{"compound": "a 4-atom Re cluster on bare wurtzite ZnO(10-10)", "system": "lowest form found, unreacted with the surface", "method": "GGA-PBEsol", "remark": "the same calculation in r2SCAN+rVV10 missed its lab check; rests on an intact structure that is metastable against reacting with the surface; a cluster reacted with the surface in this method", "cluster binding energy per atom vs. separated adatoms on the surface (positive = bound) [eV]": 3.58, "adatom detachment energy (one atom, final state an isolated adatom) [eV]": 5.53, "excess energy per atom relative to the bulk metal [eV]": 3.15, "mean adsorption energy per atom relative to free atoms (positive = exothermic) [eV]": 5.64}
{"compound": "Co(0001)-adsorbed Co(CH3N(CH3)CH2CHN(CH3)CH3)Cl2", "method": "rev-vdW-DF2", "remark": "some starts fell apart, so it may be short-lived", "shortest bond between an Co atom of the adsorbate and an Co atom of the surface [Å]": 2.19, "smallest bond length between C of the adsorbate and Co of the surface [Å]": 2.05, "smallest bond length between N of the adsorbate and Co of the surface [Å]": 2.17, "smallest bond length between Cl of the adsorbate and Co of the surface [Å]": 2.35, "Co–N bond distance in the adsorbate [Å]": 2.12, "longest carbon-nitrogen bond length in the adsorbate [Å]": 1.54}
{"compound": "adsorbate-free Rh(111)", "system": "surface Rh atom (bonded to 9 Rh, and to Cl of the adsorbate; level with the adsorbate-free surface's top heavy atom; one of 4 alike) beside intact adsorbed WCl5, surface concentration Γ = 1.01 nm⁻²", "method": "r2SCAN ΔSCF on r2SCAN+rVV10 geometries", "remark": "its lab check passed, but had no case like this; includes a rearrangement of the slab; may be in another magnetic state; at best metastable, as a reacted form is lower", "BE(Rh 3d5/2) relative to the Fermi edge with single-line experimental calibration [eV]": 306.64, "E_B(Rh 3d5/2) − E_B(substrate Rh 3d5/2) [eV]": -0.58, "ΔBE_initial(Rh 3d5/2) vs. substrate peak [eV]": -0.45, "final-state relaxation term in BE(Rh 3d5/2) − BE(substrate Rh 3d5/2) [eV]": -0.13}
{"compound": "GeSe in non-crystalline form", "system": "one He atom, at the bottleneck of one simulation cell, centered 2.5 Å from the nearest atom of the unperturbed glass, shortest guest–host contact He···Se 2.78 Å", "method": "rev-vdW-DF2 on r2SCAN+rVV10 geometries", "remark": "not checked against measurements; a learned potential made the glass", "activation energy for permeation, from the gas phase to the top of the easiest path through the glass [eV]": 0.32, "diffusion activation energy E_D (maximum along the most favourable pathway through the glass, measured from the most stable site) [eV]": 0.36}
{"compound": "Si3H8 adsorbed on Si-terminated PtSi(011) (axes b < a < c) precovered with 3.8 CH2CHCH2 per nm²", "system": "1.58 nm² of surface per periodic cell", "method": "rev-vdW-DF2", "longest silicon-hydrogen bond length in the adsorbate [Å]": 1.50, "adsorbate Si–Si bond length [Å]": 2.35}
{"compound": "indium gallium oxide (amorphous, 1 In per 5 Ga)", "system": "Ga atom (with a share of the trapped electrons; neighbours O at 1.87, 1.88 and 1.93 Å; nearest metal Ga at 2.41 Å; 3.5 Å from the defect) at interstitial H (charge -1; as a hydroxyl; nearest metals Ga at 2.3 Å, Ga at 2.5 Å, Ga at 2.6 Å, Ga at 2.7 Å and Ga at 2.9 Å)", "method": "r2SCAN ΔSCF", "remark": "not checked against measurements; a learned potential made the glass; metals trap two of the electrons, and in HSE06 such forms are almost never as stable as charge +1; includes a lasting rearrangement of the glass; without the cell's charged background, about 0.2 eV higher per unit of positive charge", "Ga 2p XPS binding energy shift vs. the mean over Ga atoms in the defect-free film [eV]": -0.77}
{"compound": "hydroxylated monoclinic HfO2(-111), with 2.3 terminal OH and 2.3 bridging OH per nm²", "system": "N atom (in C12H29N3Ta; bonded to 2 C and Ta, and to Hf of the surface) of the adsorbed product of the step O-H* + Ta(NtBu)(NEt2)3 → O-Ta(NtBu)(NEt2)2* + HNEt2, coverage 0.76 per nm²", "method": "r2SCAN on r2SCAN+rVV10 geometries", "remark": "the product may have lower forms", "N Bader charge (ground state) [e]": -1.29, "Q_Bader of N (final state, incl. core-hole charge) [e]": -1.20, "increase in the adsorbate's Bader electron population with the core hole (an overestimate of the charge transfer)": 0.22}
{"compound": "bare Ir(111) substrate", "system": "ordered monolayer of the amine C6H7N (R-NH2 → RNH2*, R = phenyl), areal density 3.93 nm⁻², 2-molecule supercell", "method": "optB88-vdW on rev-vdW-DF2 geometries", "remark": "not checked against measurements; a thicker slab probably binds a little more strongly", "grafting energy per molecule from the vapour onto the ungrafted surface (favourable when negative) [eV]": -1.36}
{"compound": "bare β-Si3N4(0001)", "system": "O atom (bonded to C, and to Si of the surface; one of 2 alike) of intact adsorbed CO2, coverage 0.67 per nm²", "method": "r2SCAN ΔSCF on r2SCAN+rVV10 geometries", "remark": "its lab check passed, but had no case like this; the surface is metastable, as it has a lower form", "O 1s BE (vs. E_vac of the adsorbate-free surface, one-point calibration to experiment) [eV]": 539.03}
{"compound": "Ta", "space_group": "#229", "system": "vacancy-trapped argon, 9 Ta neighboring Ar, counting the cost of forming the vacancy, relative to gas-phase Ar", "method": "r²SCAN", "remark": "not checked against measurements", "dissolution energy neglecting zero-point vibrations [eV]": 7.28, "dissolution energy including zero-point vibrational energy [eV]": 7.31}
{"compound": "GaN", "system": "S at the N position adjacent to Fe at the Ga position, charge +1, spin 5/2, about C3v symmetry, nucleus: N with 4 Ga at 1.96 to 1.98 Å, 2.79 Å from the atom with the most spin", "method": "HSE", "nitrogen-14 hyperfine interaction tensor eigenvalue closest to zero [MHz]": 0.95, "¹⁴N principal hyperfine coupling constant (middle by magnitude) [MHz]": 0.95, "largest-magnitude principal component of the nitrogen-14 hyperfine interaction [MHz]": 2.23, "core-polarization contribution to the ¹⁴N isotropic hyperfine coupling constant [MHz]": -0.24}
{"compound": "F interstitial near the SiO2/Si(001) interface (model 2)", "system": "1.3 Å from interface 1 into the Si, q = +1: bonded to 2 Si, q = -1: bonded to 1 Si", "method": "r²SCAN", "remark": "one site in one model; a metastable level in HSE06; includes a wider rearrangement of the stack; the defect moves or rebonds away from this site; the same calculation in HSE06 missed its lab check", "E_t − E_v (+1/0), Si [eV]": 0.38}